Computed values

When a Zn atom (with a share of the trapped electrons; neighbours O at 1.95, 2.15 and 2.17 Å; nearest metal Zn at 2.40 Å; 1.77 Å from the defect) at an O vacancy holding one H (charge -1; as H on metal; the missing O was bonded to 4 Zn; nearest metals Zn at 1.6 Å, Zn at 1.8 Å, Zn at 1.8 Å, Zn at 2.3 Å and Zn at 3.1 Å) in amorphous indium gallium zinc oxide with an atomic ratio of In:Ga:Zn = 1:3:6 is calculated with r²SCAN ΔSCF (remark: not checked against measurements; a learned potential made the glass; metals trap two of the electrons, and in HSE06 such forms are almost never as stable as charge +1; without the cell's charged background, about 0.2 eV higher per unit of positive charge), the E_B(Zn 2p) − ⟨E_B(Zn 2p, defect-free film)⟩ is 0.18 eV.
When CH3CHCH on Al-terminated Ni2Al3(10-11) is calculated with RPBE//rev-vdW-DF2 (remark: the same calculation in rev-vdW-DF2 missed its lab check), the ΔE_form (ref. CH4(g) and H2(g)) is 3.03 eV.
When ZnEt2 adsorbed on bare amorphous Al2O3 (coverage 0.90 per nm², reacted: split into ZnC2H5 (on O) and C2H5 (on Al), 1 Zn-C bond opened) is calculated with HSE06-D3//r²SCAN+rVV10 (remark: not checked against measurements; one small patch, and a learned potential made the glass; other products may be lower), the reactive adsorption energy relative to the gas-phase molecule (negative = exothermic) is -2.01 eV.
When dissociation of adsorbed I2 into 2 adsorbed I atoms on W(110) is calculated with harmonic transition-state theory on rev-vdW-DF2 (remark: this method missed its lab check on barriers; no saddle, as the path falls straight to the products; a reactant or product has no intact minimum), the log10(k_rev/s⁻¹) at 300 °C, per site at unit coverages is -11.3.
When Se at a substitutional site paired with Ga at a substitutional site in diamond cubic Si (energetically preferred configuration in each charge state) is calculated with HSE06, the ΔE^f (q = 0, hydrostatic, ΔV/V_0 = -1.5%) is 66 meV, the ΔE^f (q = 0, hydrostatic, ΔV/V_0 = +1.5%) is -68 meV, the E_f(ε) − E_f(0) for charge state q = 0, biaxial strain ε = -2% in the (001) plane, most favorable orientation is 70 meV, the E_f(ε) − E_f(0) for charge state q = 0, biaxial strain ε = +2% in the (001) plane, most favorable orientation is -160 meV, the E_form(ε = -1%) − E_form(ε = 0), uniaxial σ ∥ [110], q = 0, lowest-energy orientation is 9 meV and the E_form(ε = +1%) − E_form(ε = 0), uniaxial σ ∥ [110], q = 0, lowest-energy orientation is -51 meV.
We ran r²SCAN-D4/SMD//B3LYP-D4 on Si-N bond scission by aqueous HF in SiF3-NHSiH3 (a model cluster for Si3N4) (6 additional explicit H₂O, etchant at 1 mol L⁻¹, associative reaction path) (remark: this method missed its lab check; ωB97M-V's Si-N barriers are far below those from measured etch rates) and found that its ΔG‡(25 °C, largest rise from reactants or any earlier minimum) is 32.7 kJ mol⁻¹ and its log10 of the reaction rate per bond in 1/s from the Eyring equation at 25 °C with 1 M etchant is 7.1.
We ran RPBE//rev-vdW-DF2 on TiBr4 adsorbed on Al-terminated γ-TiAl(110) precovered with 6.6 C2H5 per nm² (A = 1.37 nm²) (remark: the same calculation in rev-vdW-DF2 missed its lab check on clean surfaces; the surface itself rearranges; may include the slab's own magnetism; the program warned about an electronic state; may include a further rebuilding of the surface; it binds differently on the clean surface) and found that its change in adsorbate binding energy from the clean surface (positive = weakened, negative = strengthened) is 1.41 eV.
When an F atom (bonded to Pt of the surface) of adsorbed atomic F on bare Pt(111) (coverage 0.94 per nm²) is calculated with r²SCAN ΔSCF on r²SCAN+rVV10 geometries (remark: its lab check passed, but had no case like this), the BE(F 1s) relative to the Fermi edge with single-line experimental calibration is 681.34 eV.
We ran r2SCAN on an O atom (bonded to 1 In, 1 Ga and 1 Zn; 3.13 Å from the defect) at an O vacancy holding one H (charge +1; as H on metal; the missing O was bonded to 1 Ga and 2 Zn; nearest metals Ga at 1.9 Å, Zn at 1.9 Å, Zn at 2.5 Å, Ga at 3.3 Å and Zn at 3.4 Å) in amorphous indium gallium zinc oxide with an atomic ratio of In:Ga:Zn = 1:1:2 (remark: not checked against measurements; a learned potential made the glass; without the cell's charged background, about 0.2 eV higher per unit of positive charge; with the core hole its sign may differ) and found that its initial-state O 1s core-level shift (CLS) from the mean O binding energy in the defect-free film is 0.14 eV and its initial-state contribution to the O 1s binding energy shift, referenced to the same atom with no defect present is 0.18 eV.
When a Ga atom (neighbours O at 1.81, 1.89 and 1.89 Å; H at 1.62 Å; nearest metal In at 3.04 Å; 1.62 Å from the defect) at an O vacancy holding one H (charge 0; as H on metal; the missing O was bonded to 1 In, 1 Ga and 1 Zn; nearest metals Ga at 2.0 Å, In at 2.1 Å, Zn at 2.5 Å, Zn at 3.3 Å and Zn at 3.7 Å) in amorphous In-Ga-Zn oxide (In:Ga:Zn = 5:1:6) is calculated with r2SCAN (remark: not checked against measurements; a learned potential made the glass; it may ionize in a larger cell; this method's Ga and In couplings were 30 to 70% too small in two measured radicals; the isotropic part lacks core polarization; this form is never the stable one in HSE06), the ⁶⁹Ga isotropic hyperfine coupling constant is 171 MHz, the ⁶⁹Ga principal hyperfine coupling (smallest in magnitude) is 158 MHz, the ⁶⁹Ga hyperfine tensor eigenvalue of second-largest magnitude is 160 MHz and the largest-magnitude principal value of the ⁶⁹Ga hyperfine tensor is 196 MHz.
When Zn on Mo's site in amorphous Mo2C (mean over sites) is calculated with r2SCAN (remark: not checked against measurements; a learned potential made the glass; sites were chosen for an easy hop of the host's atom), the vacancy binding energy, E_b, with a neighbouring Mo vacancy (positive if attractive) is 0.24 eV.
We ran r²SCAN+rVV10 on the band of the Si-O stretch of O bonded to Mo and Si (mixed with the bend of OH bonded to Si; one mode per cell) at the reacting site before the step O-Mo(NMe2)3* → O-MoH(NMe2)2* + MeN=CH2 (earlier: Mo(NMe2)4 binds at O-H and loses NMe2 as HNMe2) on OH-terminated α-cristobalite SiO2(101) with 4.9 single Si-OH groups per nm² (simulation cell of 1.6 nm²) (remark: such values missed their lab check in r2SCAN+rVV10) and found that its harmonic frequency is 1059 cm-1.
We ran PBEsol on an isolated Mn adatom at the A step of stepped Al(111) (square microfacet) (remark: the same calculation in r2SCAN+rVV10 missed its lab check on barriers; the adatom is metastable, as it's lower once it enters or rearranges the surface) and found that its migration barrier on the upper terrace, by hopping is 0.076 eV, its step-edge diffusion barrier (hopping along the step's foot) is 0.511 eV, its step-descent barrier by hopping, from the upper step edge is 0.499 eV, its excess energy of the hop-down transition state over the terrace-hop transition state is 0.423 eV, its interlayer diffusion barrier by the exchange (push-out) mechanism, from the upper step edge is 0.078 eV and its excess energy of the exchange-descent transition state over the terrace-diffusion transition state is 0.002 eV.
When one Na atom on free-standing pristine monolayer 1H-WSe2, at 4% biaxial tension is calculated with HSE06+rVV10 on r²SCAN+rVV10 geometries (remark: not checked against measurements), the E_b for penetration through the sheet, from the landing site is 3.77 eV.
We ran RPBE ΔSCF on r²SCAN+rVV10 geometries on a C atom (bonded to H and 2 C) of intact adsorbed Ru(EtCp)2 on bare NiSi (010) substrate (Pnma axes, b < a, c) (at a coverage of 0.44/nm²) (remark: not checked against measurements; the thin slab distorts; the surface is metastable, as it has a lower form; partly dissociated, with a bond stretched by over 18%) and found that its E_B(C 1s) + Φ(adsorbate-free surface) − E_B(C 1s of C bonded to H, 2 C and Ru in gaseous Ru(EtCp)2, heavy neighbors at 1.43, 1.43 and 2.18 Å) is -1.19 eV.
We ran DD-r²SCAN on a vacancy on the Si sublattice paired with substitutional Ga on the Si site in 4H-SiC (hk configuration on Si sites, total magnetic moment 3 μ_B for q = -2 and 2 μ_B for q = -3) (remark: the spin is unsure; the pair isn't bound at some charges) and found that its trap level E_t − E_v (-2/-3) is 2.83 eV and its trap depth E_c − E_t (-2/-3) is 0.68 eV.
When arsenic at the Σ5 (210)[001] symmetric tilt grain boundary in bcc molybdenum (areal solute density 1/0.89 nm⁻²) is calculated with RPBE (remark: only its sign in r2SCAN was checked against measurements), the change in Griffith work of interfacial separation per solute atom (Rice-Wang, negative if embrittling), solute kept at the site where cleavage finds it is -1.56 eV.
When S_i diffusion in Ni2 Si1 (space group Pnma, No. 62) is calculated with RPBE on rescaled r²SCAN geometries (remark: not checked against measurements; the small cell strains the interstitial, raising its energy; the small cell strains the saddle, raising its energy; an unconverged hop may be higher), the diffusion barrier along [010] without ZPE correction is 0.14 eV and the diffusion barrier along [010] with r2SCAN zero-point correction is 0.13 eV.
When B on Ga's site next to Be on Ga's site in wurtzite GaN (space group P63mc) (charge 0, spin 1/2, about Cs symmetry, nucleus: Ga with 4 N at 1.94 to 2.00 Å, 2.81 Å from the atom with the most spin) is calculated with r²SCAN on HSE06 geometries (remark: the isotropic part lacks core polarization; in a test radical the isotropic part was over 25% off the all-electron value), the ⁶⁹Ga isotropic hyperfine coupling is -4.43 MHz and the anisotropic part (A∥ − a_iso)/2 of the ⁶⁹Ga hyperfine interaction is 0.30 MHz.
When the reaction Si-CH3 + HBr → Si-Br + CH4 of one molecule with one Si-CH3 bond in organosilicate glass (SiCOH) with one methyl group to each Si (modelled as Si22C22O33H66) (at one 1.84 Å bond picked as typical, with the attacked Si bonded to O at 1.62, O at 1.63, O at 1.63 and C at 1.84 Å, and the leaving C to 3 H and 1 Si at angles of 111°, 111° and 111° to the bond) is calculated with PBE0-D3(BJ) on r²SCAN+rVV10 geometries (remark: the glass is a bond-switching model), the calculated Γ-point band gap of the cell before the molecule is introduced is 7.65 eV, the calculated Γ-point band gap of the supercell in the pre-reaction complex is 7.61 eV, the calculated E_g(Γ) at the transition state is 5.80 eV and the calculated HOMO–LUMO gap of the product cell at Γ is 7.65 eV.
We ran LDA on monoclinic (P21/c) HfO2 with La on 6.25% of the cation sites and compensating vacancies on 1.56% of the O sites (clamped to the polar phase's (001) plane at 0% biaxial strain, in its own lowest orientation, one quasi-random Hf30La2O63 cell) (remark: not checked against measurements) and found that its calculated energy gap (counting any defect levels) is 3.58 eV.
We ran r2SCAN on substitutional Sr on the Hf site paired with substitutional Si on the Hf site in Hf1 O4 Zr1 (space group Pc, No. 7) (polar orthorhombic phase, Hf and Zr in alternate (001) planes, charge -2, atom: Si with 4 O at 1.66 to 1.72 Å, part of the defect) and found that its net Bader charge on Si in the ground state is 3.16 e.
When the Σ27 (552)[1-10] symmetric tilt grain boundary in bcc Nb is calculated with LAK + Landauer transport (remark: the same calculation in r2SCAN missed its lab check), the specific resistance is 0.670 fΩ m², the mean probability of electron backscattering at the interface is 55.2 % and the areal Landauer conductance is 0.8248 ×10¹⁵ S/m².
We ran r2SCAN on an O atom (bonded to 2 Ga and 1 Zn; 3.00 Å from the defect) at an O vacancy (charge +2; the missing O was bonded to 1 Ga and 2 Zn; nearest metals Zn at 2.1 Å, Zn at 2.1 Å, Ga at 2.5 Å, Zn at 2.9 Å and Zn at 3.3 Å) in amorphous gallium zinc oxide with an atomic Ga:Zn ratio of 1:2 (remark: such values missed their lab check; a learned potential made the glass; includes a lasting rearrangement of the glass) and found that its nuclear quadrupole coupling constant C_Q of ¹⁷O is 5.62 MHz and its asymmetry parameter of the nuclear quadrupole interaction is 0.08.